r2SCAN predicts that Sr3In2N4 (C2/c, #15) has an electric field gradient Vzz at In of 6.36 ×10²¹ V/m², an In quadrupolar asymmetry parameter ηQ of 0.47, an absolute value of eQV_zz/h at the indium nucleus of 119 MHz and a maximum indium nuclear quadrupole resonance (NQR) frequency of 19.4 MHz.